Computed values

S on O's site in monoclinic HfO2 (P21/c) (charge +3, spin 1/2, on the O site with 3 Hf at a mean 2.08 Å, about C1 symmetry, nucleus: Hf with 7 O at 2.02 to 2.24 Å and 1 S at 3.23 Å, 3.23 Å from the atom with the most spin) was studied in HSE06 (remark: this charge is never the stable one; the isotropic part lacks core polarization), where its principal ¹⁷⁷Hf hyperfine value (smallest in size) equals 6.42 MHz, its principal ¹⁷⁷Hf hyperfine value (middle in size) equals 6.62 MHz and its principal ¹⁷⁷Hf hyperfine value (largest in size) equals 9.63 MHz.